Computed values

| crystal | system | theory | remark | result |
|---|---|---|---|---|
| amorphous InGaZnO_x (In/Ga/Zn molar ratio 2/3/1) | O atom (bonded to 1 In and 2 Ga; 3.24 Å from the defect) at interstitial H (charge +1; as a hydroxyl; nearest metals Ga at 2.5 Å, Zn at 2.6 Å, Zn at 2.8 Å, In at 2.9 Å and In at 2.9 Å) | HSE06 on r²SCAN geometries | such values missed their lab check; a learned potential made the glass | quadrupole coupling C_Q of ¹⁷O 6.13 MHz |
| a-InGaZnO4 cooled at a rate of 3 × 10¹² K/s | O atom (bonded to 2 In, 1 Ga and 1 Zn; 2.57 Å from the defect) at an O vacancy holding one H (charge -1; as H on metal; the missing O was bonded to 1 In, 1 Ga and 1 Zn; nearest metals Ga at 1.6 Å, In at 1.9 Å, Zn at 1.9 Å, Ga at 3.2 Å and In at 3.5 Å) | HSE06 on r²SCAN geometries | such values missed their lab check; a learned potential made the glass; metals trap two of the electrons, and in HSE06 such forms are almost never as stable as charge +1; includes a lasting rearrangement of the glass | quadrupole coupling C_Q of ¹⁷O 6.31 MHz |
| a-GaZnO (Ga:Zn = 1:1) | O atom (bonded to 2 Ga and 1 Zn at 1.83 to 2.01 Å), defect-free, melt-quenched sample 6 | r²SCAN | such values missed their lab check; a learned potential made the glass; the sign means little, as η is near 1 | quadrupole coupling C_Q of ¹⁷O 4.73 MHz; field-gradient asymmetry η 0.95 |
| amorphous InGaZnO_x (In/Ga/Zn molar ratio 1/3/6) | O atom (bonded to 1 Ga and 3 Zn; 3.49 Å from the defect) at interstitial H (charge -1; as a hydroxyl; nearest metals Zn at 2.5 Å, Ga at 2.5 Å, Zn at 2.5 Å, Ga at 2.7 Å and Zn at 3.0 Å) | r²SCAN | such values missed their lab check; a learned potential made the glass; metals trap two of the electrons, and in HSE06 such forms are almost never as stable as charge +1; includes a lasting rearrangement of the glass | quadrupole coupling C_Q of ¹⁷O 3.50 MHz; field-gradient asymmetry η 0.65 |
| a-InGaO (In:Ga = 1:5) | O atom (bonded to 1 In and 2 Ga; 2.94 Å from the defect) at interstitial H (charge +1; as a hydroxyl; nearest metals Ga at 2.3 Å, Ga at 2.5 Å, In at 2.8 Å, Ga at 2.8 Å and In at 3.3 Å) | LAK on r²SCAN geometries | such values missed their lab check; a learned potential made the glass; includes a lasting rearrangement of the glass | quadrupole coupling C_Q of ¹⁷O 5.07 MHz |
| amorphous Ga2O3 | O atom (bonded to 2 Ga; to 3 Ga without the defect; 2.41 Å from the defect) at an O vacancy (charge +2; the missing O was bonded to 3 Ga; nearest metals Ga at 1.4 Å, Ga at 2.0 Å, Ga at 2.3 Å, Ga at 2.7 Å and Ga at 3.3 Å) | HSE06 on r²SCAN geometries | such values missed their lab check; a learned potential made the glass | quadrupole coupling C_Q of ¹⁷O -5.41 MHz |
| a-InZnO (In:Zn = 1:2) | O atom (bonded to 1 In and 3 Zn; 3.37 Å from the defect) at an O vacancy holding two H (charge 0; as two H on metals; the missing O was bonded to 2 In and 1 Zn; nearest metals Zn at 1.8 Å, In at 1.9 Å, In at 2.4 Å, In at 3.1 Å and Zn at 3.6 Å) | HSE06 on r²SCAN geometries | such values missed their lab check; a learned potential made the glass | quadrupole coupling C_Q of ¹⁷O 2.41 MHz |
| a-InGaO (In:Ga = 1:2) | O atom (bonded to 2 In and 1 Ga; 3.46 Å from the defect) at interstitial H (charge -1; as a hydroxyl; nearest metals Ga at 2.4 Å, Ga at 2.6 Å, In at 2.6 Å, Ga at 2.7 Å and In at 3.0 Å) | r²SCAN | such values missed their lab check; a learned potential made the glass; metals trap two of the electrons, and in HSE06 such forms are almost never as stable as charge +1 | quadrupole coupling C_Q of ¹⁷O 4.54 MHz; field-gradient asymmetry η 0.13 |
| amorphous InGaZnO_x (In/Ga/Zn molar ratio 4/1/1) | O atom (bonded to 2 In and 1 Ga; 2.85 Å from the defect) at an O vacancy holding one H (charge +1; as H on metal; the missing O was bonded to 3 In; nearest metals In at 2.1 Å, In at 2.2 Å, In at 2.9 Å, In at 3.7 Å and In at 3.7 Å) | r²SCAN | such values missed their lab check; a learned potential made the glass | quadrupole coupling C_Q of ¹⁷O 5.44 MHz; field-gradient asymmetry η 0.20 |
| amorphous In-Ga-Zn oxide (In:Ga:Zn = 5:1:6) | O atom (bonded to 2 In and 1 Zn; 3.56 Å from the defect) at interstitial H (charge +1; as a hydroxyl; nearest metals Ga at 2.4 Å, In at 2.6 Å, Zn at 2.9 Å, In at 3.1 Å and In at 3.2 Å) | r²SCAN | such values missed their lab check; a learned potential made the glass | quadrupole coupling C_Q of ¹⁷O 4.69 MHz; field-gradient asymmetry η 0.55 |
| amorphous InGaZnO_x (In/Ga/Zn molar ratio 1/1/2) | O atom (bonded to 2 In and 1 Zn; 3.42 Å from the defect) at an O vacancy (charge 0; the missing O was bonded to 2 In and 2 Zn; nearest metals Zn at 1.6 Å, In at 1.9 Å, In at 2.4 Å, Zn at 2.6 Å and Ga at 3.3 Å) | LAK on r²SCAN geometries | such values missed their lab check; a learned potential made the glass | quadrupole coupling C_Q of ¹⁷O 3.56 MHz |
| amorphous InGaZnO_x (In/Ga/Zn molar ratio 2/1/1) | O atom (bonded to 3 In and 1 Zn at 1.95 to 2.22 Å), defect-free, melt-quenched sample 8 | HSE06 on r²SCAN geometries | such values missed their lab check; a learned potential made the glass | quadrupole coupling C_Q of ¹⁷O -3.00 MHz |
| amorphous Ga-Zn oxide (Ga:Zn = 2:1) | O atom (bonded to 2 Ga and 1 Zn; 3.06 Å from the defect) at interstitial H (charge -1; as a hydroxyl; nearest metals Ga at 2.5 Å, Zn at 2.5 Å, Ga at 2.5 Å, Ga at 2.7 Å and Ga at 2.8 Å) | LAK on r²SCAN geometries | such values missed their lab check; a learned potential made the glass; metals trap two of the electrons | quadrupole coupling C_Q of ¹⁷O 4.94 MHz |
| amorphous InGaZnO_x (In/Ga/Zn molar ratio 1/4/1) | O atom (bonded to 1 In and 2 Ga; 2.52 Å from the defect) (the lower in coupling of 2 such) at an O vacancy holding one H (charge -1; as H on metal; the missing O was bonded to 1 In and 2 Ga; nearest metals Ga at 1.8 Å, Ga at 2.0 Å, In at 2.5 Å, Zn at 3.3 Å and Ga at 3.4 Å) | r²SCAN | such values missed their lab check; a learned potential made the glass; it may ionize in a larger cell; metals trap two of the electrons, and in HSE06 such forms are almost never as stable as charge +1 | quadrupole coupling C_Q of ¹⁷O 4.84 MHz; field-gradient asymmetry η 0.34 |
| a-InZnO (In:Zn = 1:5) | O atom (bonded to 1 In and 2 Zn; to 4 Zn without the defect; 1.76 Å from the defect) at an O vacancy (charge +2; the missing O was bonded to 2 In and 2 Zn; nearest metals In at 2.2 Å, Zn at 2.2 Å, In at 2.4 Å, Zn at 2.5 Å and Zn at 3.2 Å) | r²SCAN | such values missed their lab check; a learned potential made the glass; the structure isn't a minimum in HSE06; the sign means little, as η is near 1 | quadrupole coupling C_Q of ¹⁷O 3.11 MHz; field-gradient asymmetry η 0.90 |
| amorphous In-Ga oxide (In:Ga = 2:1) | O atom (bonded to 1 In and 2 Ga; 2.97 Å from the defect) at interstitial H (charge +1; as a hydroxyl; nearest metals In at 2.5 Å, Ga at 2.6 Å, In at 2.6 Å, Ga at 2.8 Å and In at 2.8 Å) | r²SCAN | such values missed their lab check; a learned potential made the glass | quadrupole coupling C_Q of ¹⁷O 5.54 MHz; field-gradient asymmetry η 0.14 |